DFT results

Crystal; System; Functional; Remark; Result
the aqueous cleavage of the Si-Ge bond of Si(OH)2-Ge on an edge of a ten-atom cage cut from silicon and capped with H, as on a (100) face, with Si elsewhere (a cluster model of SiGe) by HF; 3 further explicit waters, etchant at 1 mol/L, associative path; ωB97M-V/SMD//B3LYP-D4; "this method missed its lab check; the change with temperature is unreliable; ωB97M-V's barriers for Ge and SiGe are far above those from measured etch rates"; "activation free energy at 80 °C (largest rise from the reactants or any earlier minimum) 63.0 kJ mol⁻¹; common logarithm of the transition-state theory (TST) rate per bond per second in 1 molar etchant at 80 °C 3.5"
aqueous cleavage of the Hf-O bond of Hf(OH)3-OHf(OH)3 (a cluster model of HfO2) by oxalic acid; microsolvated by 3 extra waters, 1 mol/L etchant, metal binds the entering ligand first; ωB97M-V/SMD//B3LYP-D4; "this method missed its lab check; the change with temperature is unreliable; the metal has fewer neighbors than in many solids, so may react far more easily than its film; the metal may hold too few waters; ωB97M-V's barriers on metals are below measured ones; forms with a further bridge, which can be much lower, were left out"; "effective activation Gibbs energy at 80 °C (maximum rise above the lowest preceding minimum, reactants and off-path minima included) 54.7 kJ mol⁻¹; common logarithm of the transition-state theory (TST) rate per bond per second in 1 molar etchant at 80 °C 4.8"
the aqueous oxidation of the Si-Ge bond of SiH(GeH3)(OH)-GeH3 (a cluster model of SiGe) by ClO⁻; 3 further explicit waters, etchant at 1 mol/L, one-step oxidation; ωB97M-V/SMD//B3LYP-D4; "this method missed its lab check; the change with temperature is unreliable; only the oxidant's O transfer was searched, and its Cl transfer may be much faster; ωB97M-V's barriers for Ge and SiGe are far above those from measured etch rates"; "activation free energy at 80 °C (largest rise from the reactants or any earlier minimum) 50.6 kJ mol⁻¹; common logarithm of the transition-state theory (TST) rate per bond per second in 1 molar etchant at 80 °C 5.4"
aqueous cleavage of the Ge-Ge bond of Ge(OH)-Ge at a corner of a ten-atom cage cut from germanium and capped with H, as on a (111) face (a cluster model of germanium) by water; associative pathway in pure water, 3 extra explicit H2O; ωB97M-V/SMD//B3LYP-D4; "this method missed its lab check; the change with temperature is unreliable; ωB97M-V's barriers for Ge and SiGe are far above those from measured etch rates"; "activation free energy at 80 °C (largest rise from the reactants or any earlier minimum) 149.0 kJ mol⁻¹; log10 of the per-bond transition state theory rate in s⁻¹ at 80 °C in pure H2O -9.2; activation free energy at 160 °C (largest rise from the reactants or any earlier minimum) 163.0 kJ mol⁻¹; log10 of the per-bond transition state theory rate in s⁻¹ at 160 °C in pure H2O -6.7"
the aqueous cleavage of the Si-C bond of Si(OSiH3)2(OH)-CH3 (a cluster model of a low-k organosilicate) by water (helped by ethylenediamine); 3 further explicit waters, etchant at 1 mol/L, associative path; ωB97M-V/SMD//B3LYP-D4; "this method missed its lab check; the change with temperature is unreliable"; "activation free energy at 80 °C (largest rise from the reactants or any earlier minimum) 164.4 kJ mol⁻¹; common logarithm of the transition-state theory (TST) rate per bond per second in 1 molar etchant at 80 °C -11.4"
H3PO4-promoted aqueous-phase hydrolysis of the Si-N linkage in the SiF3-NHCH3 cluster representing SiCN; microsolvated by 3 extra waters, 1 mol/L etchant, associative route; ωB97M-V/SMD//B3LYP-D4; "this method missed its lab check; the change with temperature is unreliable; ωB97M-V's Si-N barriers are far below those from measured etch rates"; "activation free energy at 80 °C (largest rise from the reactants or any earlier minimum) 59.8 kJ mol⁻¹; common logarithm of the transition-state theory (TST) rate per bond per second in 1 molar etchant at 80 °C 4.0; activation free energy at 160 °C (largest rise from the reactants or any earlier minimum) 57.2 kJ mol⁻¹; common logarithm of the transition-state theory (TST) rate per bond per second in 1 molar etchant at 160 °C 6.1"
Si-Si back-bond oxidation of edge SiHF-Si on an H-saturated Si10 cluster mimicking a (100) silicon face, by peroxyacetic acid and HF in water; microsolvated by 3 additional waters, 1 M etchant with its components preassociated, oxidation via a stepwise route; ωB97M-V/SMD//B3LYP-D4; "this method missed its lab check; the change with temperature is unreliable"; "activation free energy at 80 °C (largest rise from the reactants or any earlier minimum) 83.0 kJ mol⁻¹; log10 k (Eyring, per bond, k in s⁻¹, 80 °C, 1 M preassociated etchant) 0.6"
the aqueous cleavage of the B-N bond of B(NH2)(OH)-NHB(NH2)2 (a cluster model of boron nitride) by water (helped by H3PO4); 3 further explicit waters, etchant at 1 mol/L, associative path; ωB97M-V/SMD//B3LYP-D4; "this method missed its lab check; the change with temperature is unreliable; probably overstates the barrier, as another protonated group would leave first"; "activation free energy at 80 °C (largest rise from the reactants or any earlier minimum) 44.7 kJ mol⁻¹; common logarithm of the transition-state theory (TST) rate per bond per second in 1 molar etchant at 80 °C 6.3; activation free energy at 160 °C (largest rise from the reactants or any earlier minimum) 63.3 kJ mol⁻¹; common logarithm of the transition-state theory (TST) rate per bond per second in 1 molar etchant at 160 °C 5.3"
attack by the O atom of aqueous NH2OH on WO3 (modeled by the WO2(OH)-OWO2OH cluster) with rupture of the W–O bond; microsolvated by 3 extra waters, 1 mol/L etchant, metal binds the entering ligand first; ωB97M-V/SMD//B3LYP-D4; "this method missed its lab check; the change with temperature is unreliable; the metal has fewer neighbors than in many solids, so may react far more easily than its film; the metal may hold too few waters; ωB97M-V's barriers on metals are below measured ones; forms with a further bridge, which can be much lower, were left out"; "activation free energy at 80 °C (largest rise from the reactants or any earlier minimum) 42.6 kJ mol⁻¹; common logarithm of the transition-state theory (TST) rate per bond per second in 1 molar etchant at 80 °C 6.6"
Si-O bond breaking by acid hydrolysis (H3O⁺, aqueous) in the Si(OSiH3)(OH)2-OSiH3 cluster model of SiO2; no additional explicit H2O molecules, 1 mol/L etchant, associative route; ωB97M-V/SMD//B3LYP-D4; "this method missed its lab check; the change with temperature is unreliable; with so few waters the barrier may be far off"; "activation free energy at 80 °C (largest rise from the reactants or any earlier minimum) 81.1 kJ mol⁻¹; common logarithm of the transition-state theory (TST) rate per bond per second in 1 molar etchant at 80 °C 0.9; activation free energy at 160 °C (largest rise from the reactants or any earlier minimum) 90.5 kJ mol⁻¹; common logarithm of the transition-state theory (TST) rate per bond per second in 1 molar etchant at 160 °C 2.0"
the aqueous cleavage of the Mo-O bond of MoO2(OH)-OMoO2OH (a cluster model of MoO3) by H3PO4; 1 further explicit water, etchant at 1 mol/L, a path on which the metal first binds the new group; ωB97M-V/SMD//B3LYP-D4; "this method missed its lab check; the change with temperature is unreliable; the metal has fewer neighbors than in many solids, so may react far more easily than its film; the metal may hold too few waters; ωB97M-V's barriers on metals are below measured ones; forms with a further bridge, which can be much lower, were left out"; "activation free energy at 80 °C (largest rise from the reactants or any earlier minimum) 40.5 kJ mol⁻¹; common logarithm of the transition-state theory (TST) rate per bond per second in 1 molar etchant at 80 °C 6.9; activation free energy at 160 °C (largest rise from the reactants or any earlier minimum) 51.1 kJ mol⁻¹; common logarithm of the transition-state theory (TST) rate per bond per second in 1 molar etchant at 160 °C 6.8"
the aqueous cleavage of the Zr-O bond of Zr(OH)3-OZr(OH)3 (a cluster model of ZrO2) by HF2⁻ with NH4⁺; 3 further explicit waters, etchant at 1 mol/L, its parts already together, a path on which the metal first binds the new group; ωB97M-V/SMD//B3LYP-D4; "this method missed its lab check; the change with temperature is unreliable; the metal has fewer neighbors than in many solids, so may react far more easily than its film; the metal may hold too few waters; ωB97M-V's barriers on metals are below measured ones; forms with a further bridge, which can be much lower, were left out"; "activation free energy at 80 °C (largest rise from the reactants or any earlier minimum) 47.2 kJ mol⁻¹; log10 k (Eyring, per bond, k in s⁻¹, 80 °C, 1 M preassociated etchant) 5.9"
hydrolysis of the Ge–O bond in the GeO2 cluster model Ge(OH)3-OGe(OH)3 by H2O in aqueous solution; associative pathway in pure water, 6 extra explicit H2O; ωB97M-V/SMD//B3LYP-D4; "this method missed its lab check; the change with temperature is unreliable"; "activation free energy at 80 °C (largest rise from the reactants or any earlier minimum) 53.9 kJ mol⁻¹; log10 of the per-bond transition state theory rate in s⁻¹ at 80 °C in pure H2O 4.9; activation free energy at 160 °C (largest rise from the reactants or any earlier minimum) 73.6 kJ mol⁻¹; log10 of the per-bond transition state theory rate in s⁻¹ at 160 °C in pure H2O 4.1"
the aqueous cleavage of the Si-O bond of Si(OH)3-OSn(OH)3 (a cluster model of a silicate of Sn) by HF; 3 further explicit waters, etchant at 1 mol/L, associative path; ωB97M-V/SMD//B3LYP-D4; "this method missed its lab check; the change with temperature is unreliable; the metal has fewer neighbors than in many solids, so may react far more easily than its film; the metal may hold too few waters; forms with a further bridge, which can be much lower, were left out"; "activation free energy at 80 °C (largest rise from the reactants or any earlier minimum) 48.1 kJ mol⁻¹; common logarithm of the transition-state theory (TST) rate per bond per second in 1 molar etchant at 80 °C 5.7"
the aqueous cleavage of the Si-N bond of Si(OSiH3)2(NH2)-NHSiH3 (a cluster model of silicon oxynitride) by H2F3⁻; 3 further explicit waters, etchant at 1 mol/L, associative path; ωB97M-V/SMD//B3LYP-D4; "this method missed its lab check; the change with temperature is unreliable; probably overstates the barrier, as another protonated group would leave first; ωB97M-V's Si-N barriers are far below those from measured etch rates"; "activation free energy at 80 °C (largest rise from the reactants or any earlier minimum) 50.3 kJ mol⁻¹; common logarithm of the transition-state theory (TST) rate per bond per second in 1 molar etchant at 80 °C 5.4"
HF-mediated In–O bond scission in the In2O3 model cluster In(OH)2(H2O)-OIn(OH)2(H2O) in water; microsolvated by 3 extra waters, 1 mol/L etchant, metal binds the entering ligand first; ωB97M-V/SMD//B3LYP-D4; "this method missed its lab check; the change with temperature is unreliable; the metal has fewer neighbors than in many solids, so may react far more easily than its film; the metal may hold too few waters; ωB97M-V's barriers on metals are below measured ones; forms with a further bridge, which can be much lower, were left out"; "activation free energy at 80 °C (largest rise from the reactants or any earlier minimum) 39.6 kJ mol⁻¹; common logarithm of the transition-state theory (TST) rate per bond per second in 1 molar etchant at 80 °C 7.0"
F⁻-induced Al–N bond scission in the AlN model cluster Al(NH2)2(NH3)-NHAl(NH2)2(NH3) in water; microsolvated by 3 extra waters, 1 mol/L etchant, metal binds the entering ligand first; ωB97M-V/SMD//B3LYP-D4; "this method missed its lab check; the change with temperature is unreliable; the metal has fewer neighbors than in many solids, so may react far more easily than its film; the metal may hold too few waters; ωB97M-V's barriers on metals are below measured ones; forms with a further bridge, which can be much lower, were left out"; "activation free energy at 80 °C (largest rise from the reactants or any earlier minimum) 62.6 kJ mol⁻¹; common logarithm of the transition-state theory (TST) rate per bond per second in 1 molar etchant at 80 °C 3.6"
oxidative attack of aqueous HO2⁻ on the Si–Ge bond of the Si(OH)F2–GeH3 cluster model of SiGe; stepwise oxidative pathway, 1 M etchant, 3 added explicit waters; ωB97M-V/SMD//B3LYP-D4; "this method missed its lab check; the change with temperature is unreliable; another of the molecules may react from a side branch more easily; rough, as its top isn't a saddle; ωB97M-V's barriers for Ge and SiGe are far above those from measured etch rates"; "activation free energy at 80 °C (largest rise from the reactants or any earlier minimum) 48.3 kJ mol⁻¹; common logarithm of the transition-state theory (TST) rate per bond per second in 1 molar etchant at 80 °C 5.7"
the aqueous cleavage of the Zn-S bond of Zn(OH)(H2O)2-SH (a cluster model of ZnS) by HBr; 3 further explicit waters, etchant at 1 mol/L, its parts already together, direct path with no adduct; ωB97M-V/SMD//B3LYP-D4; "this method missed its lab check; the change with temperature is unreliable; the metal has fewer neighbors than in many solids, so may react far more easily than its film; the metal may hold too few waters; ωB97M-V's barriers on metals are below measured ones"; "effective activation Gibbs energy at 80 °C (maximum rise above the lowest preceding minimum, reactants and off-path minima included) 58.3 kJ mol⁻¹; log10 k (Eyring, per bond, k in s⁻¹, 80 °C, 1 M preassociated etchant) 4.2"
aqueous acid hydrolysis of the Si-H bond of SiH2(SiH3)-H, a cluster model of silicon, with H3O⁺; adduct-free direct pathway, 1 M etchant, 3 added explicit waters; ωB97M-V/SMD//B3LYP-D4; "this method missed its lab check; the change with temperature is unreliable; probably too high, as the hydronium must stay beside the bond"; "activation free energy at 80 °C (largest rise from the reactants or any earlier minimum) 143.9 kJ mol⁻¹; common logarithm of the transition-state theory (TST) rate per bond per second in 1 molar etchant at 80 °C -8.4; activation free energy at 160 °C (largest rise from the reactants or any earlier minimum) 158.1 kJ mol⁻¹; common logarithm of the transition-state theory (TST) rate per bond per second in 1 molar etchant at 160 °C -6.1"